Calculated properties

A substitutional Y impurity at the Zr site in HZO (P-1) (an ordered alloy) was studied in r2SCAN with HSE06 band edges (remark: this method missed its lab check), where its highest stable charge q equals 1 e and its q$_{min}$ (lowest stable charge state) equals -1 e. Within hybrid DFT (HSE06), a substitutional Mn impurity at the Si site in GeSi$_3$ (P-4m2) (an ordered alloy, on the 2g site with 2 Si + 2 Ge neighbours at a mean 2.38 Å) (remark: this method missed its lab check) is found to have a highest stable charge q of 1 e and a q$_{min}$ (lowest stable charge state) of -1 e. A substitutional Cd impurity at the Si site in beta-silicon carbide was studied in r2SCAN with HSE06 band edges (remark: a further charge may be stable), where its highest stable charge q equals 1 e and its q$_{min}$ (lowest stable charge state) equals -2 e. Tl on a lattice site in silicon-I was studied in hybrid DFT (HSE06) (remark: a further charge may be stable; not checked against measurements), where its highest stable charge q equals 0.00 e and its q$_{min}$ (lowest stable charge state) equals -1 e. A substitutional Ta impurity at the Y site in rhombohedral yttrium oxyfluoride was studied in r2SCAN with HSE06 band edges (remark: a further charge may be stable), where its highest stable charge q equals 2 e. Within r2SCAN with HSE06 band edges, a substitutional W impurity at the Zn site in zinc-blende ZnSe (remark: a further charge may be stable) is found to have a highest stable charge q of 2 e and a q$_{min}$ (lowest stable charge state) of 0.00 e. Within DD-RSH-CAM, Si in an interstitial position in zinc-blende gallium antimonide (remark: a lower state may be missing; a further charge may be stable; this method missed its lab check) is found to have a highest stable charge q of 2 e. A substitutional Cu impurity at the Al site in alpha-aluminum oxide (R-3c) was studied in DD-RSH-CAM (remark: the carriers may be the host's own; a charge may not be stable; this method missed its lab check), where its highest stable charge q equals 2 e.